Simulation summary

Formula	Case	Functional	Remark	Result
I4/mmm In(101) on I-42d ZnSnAs2(101)	-	r2SCAN+rVV10 with HSE06 band edges	this method failed a lab check: a barrier's change between two metals on one substrate	n-SBH 0.20 eV; p-SBH 0.45 eV
dicalcium germanide (011) [Pnma] with a Cu2SnTe3(010) [Imm2] overlayer	-	r2SCAN+rVV10 with HSE06 band edges	this method failed a lab check: a barrier's change between two metals on one substrate	n-SBH 0.69 eV; p-SBH 0.00 eV
beryllium telluride (110) [F-43m] with a MnIr(110) [P4/mmm] overlayer	-	r2SCAN+rVV10 with HSE06 band edges	this method failed a lab check: a barrier's change between two metals on one substrate	n-SBH 1.37 eV; p-SBH 1.01 eV
potassium cuprate(III) (110) [Cmcm] with a CoSn(10-10) [P6/mmm] overlayer	-	r2SCAN+rVV10 with HSE06 band edges	this method failed a lab check: a barrier's change between two metals on one substrate	n-SBH 0.55 eV; p-SBH 2.40 eV
tin diselenide (0001) [P-3m1] with a LuPd(110) [Pm-3m] overlayer	-	r2SCAN+rVV10 with HSE06 band edges	this method failed a lab check: a barrier's change between two metals on one substrate	n-SBH 0.34 eV; p-SBH 0.93 eV
palladium(111)/calcium oxide (110) interface	-	r2SCAN+rVV10 with HSE06 band edges	-	n-SBH 2.73 eV
iron germanide/diamond(001) metal-semiconductor junction	-	r2SCAN with HSE06 band edges	this method failed its lab check	n-SBH 4.43 eV; p-SBH 0.86 eV
Sb impurity on the Si site at the interface between C54-phase TiSi2(111) and Si(001)	1.12×10¹⁴ cm⁻²	r²SCAN	an idealized interface; this method failed its lab check	n-type Schottky barrier height 0.34 eV; hole Schottky barrier height 0.44 eV
a-Lu0.6Zr0.4O1.7/gallium nitride	-	r2SCAN with hybrid band edges	a learned potential made the glass; this method failed a lab check: barrier for electrons	electron injection barrier 1.428 eV
ZrGa/AlGaN2(0001) metal-semiconductor junction	-	r2SCAN with HSE06 band edges	this method failed its lab check	n-SBH -0.07 eV; p-SBH 4.26 eV
Ir2Si/germanium(110) metal-semiconductor junction	-	r2SCAN with HSE06 band edges	-	n-SBH 0.66 eV; p-SBH -0.01 eV
a-Hf0.7Sr0.3O1.03N0.44/gallium nitride	-	r2SCAN with hybrid band edges	a learned potential made the glass; this method failed a lab check: barrier for electrons	electron injection barrier 1.57 eV
Zr2Ni/6H-SiC(0001) metal-semiconductor junction	-	r2SCAN with HSE06 band edges	this method failed its lab check	n-SBH 0.48 eV; p-SBH 2.43 eV
platinum digermanide/silicon(001) metal-semiconductor junction	-	r2SCAN with HSE06 band edges	-	n-SBH 0.72 eV; p-SBH 0.40 eV
zirconium(0001)/thorium dioxide (111) interface	-	r2SCAN+rVV10 with HSE06 band edges	-	n-SBH 1.49 eV
Nb3Ga/germanium(110) metal-semiconductor junction	-	r2SCAN with HSE06 band edges	this method failed its lab check	n-SBH 0.49 eV; p-SBH 0.17 eV